Computed values

adsorbate-free TiN(100) versus a-Si3N4 with coverages of 4.3 NH2 nm⁻² and 4.3 NH nm⁻², initial uptake of RuO4 after the inhibitor pivalic acid (100 Pa; a full layer wherever it stays), partial pressure of the precursor: 10 Pa by transition-state theory on r²SCAN+rVV10 (no better than guessing on published processes) (remark: this method missed its lab check on sticking probabilities; first steps on ideal surfaces, not a film's selectivity; one patch of a glass that a learned potential made; the slab has a lower form; this approach missed its lab check on selectivity; uptake on Si3N4 is rough; uptake on TiN(100) is rough) -> log10 of the uptake rate on TiN(100) over that on Si3N4 at 250 °C 6.0, log10 of the uptake rate on TiN(100) over that on Si3N4 at 350 °C 5.0